We ran DFT-r2SCAN on TiPt8Cu2 in C2/m and found that its nearest neighbours (Pt–Cu) is 2.67 Å and its nearest neighbours (Ti–Pt) is 2.71 Å.

We ran DFT-r2SCAN on Tc3NiP4 in Pm and found that its nearest neighbours (Ni–P) is 2.28 Å and its nearest neighbours (Tc–P) is 2.32 Å.

When PuAs in Pm-3m is calculated with DFT-r2SCAN, the nearest neighbours (Pu–As) is 3.10 Å.

We ran DFT-r2SCAN on Y5Pd2As in I4/mcm and found that its nearest neighbours (Pd–Pd) is 2.88 Å, its nearest neighbours (Y–Pd) is 2.92 Å and its nearest neighbours (Y–As) is 3.16 Å.

When BaPt4Si12 in Im-3 is calculated with DFT-r2SCAN, the nearest neighbours (Si–Si) is 2.37 Å, the nearest neighbours (Pt–Si) is 2.45 Å and the nearest neighbours (Ba–Si) is 3.28 Å.

When Rb2CeAcSe4 in P2/m is calculated with r2SCAN+rVV10, the nearest neighbours (Ce–Se) is 3.01 Å, the nearest neighbours (Ac–Se) is 3.10 Å and the nearest neighbours (Rb–Se) is 3.43 Å.

We ran DFT-r2SCAN on Ba2ZnSe2F2 in P-4m2 and found that its nearest neighbours (Zn–Se) is 2.53 Å and its nearest neighbours (Ba–F) is 2.63 Å.

When Pd4Au5 in I4/mmm is calculated with DFT-r2SCAN, the nearest neighbours (Pd–Au) is 2.82 Å and the nearest neighbours (Au–Au) is 2.83 Å.

We ran DFT-r2SCAN on LaMg3Cu8 in R3m and found that its nearest neighbours (Cu–Cu) is 2.48 Å, its nearest neighbours (Mg–Cu) is 2.81 Å and its nearest neighbours (La–Cu) is 2.96 Å.

When Cs2SiSeS2 in C2/m is calculated with r2SCAN+rVV10, the nearest neighbours (Si–S) is 2.07 Å, the nearest neighbours (Si–Se) is 2.22 Å and the nearest neighbours (Cs–S) is 3.45 Å.

We ran r2SCAN+U on RbFeScF6 in C2 and found that its nearest neighbours (Sc–F) is 2.01 Å, its nearest neighbours (Fe–F) is 2.07 Å and its nearest neighbours (Rb–F) is 2.82 Å.

We ran DFT-r2SCAN on CaGdON in P4/mmm and found that its nearest neighbours (Ca–O) is 2.45 Å and its nearest neighbours (Gd–N) is 2.45 Å.

We ran DFT-r2SCAN on Zr5Ge3N in P63/mcm and found that its nearest neighbours (Zr–N) is 2.33 Å and its nearest neighbours (Zr–Ge) is 2.81 Å.

We ran DFT-r2SCAN on Ba2ScVO6 in Fm-3m and found that its nearest neighbours (V–O) is 1.90 Å, its nearest neighbours (Sc–O) is 2.12 Å and its nearest neighbours (Ba–O) is 2.85 Å.

When Ca4RhAg2 in R-3m is calculated with DFT-r2SCAN, the nearest neighbours (Ca–Ag) is 3.00 Å and the nearest neighbours (Ca–Rh) is 3.02 Å.

When AuGe13Si17P in Pm is calculated with DFT-r2SCAN, the nearest neighbours (Si–P) is 2.26 Å, the nearest neighbours (Si–Si) is 2.35 Å, the nearest neighbours (Ge–Si) is 2.39 Å and the nearest neighbours (Au–Si) is 2.40 Å.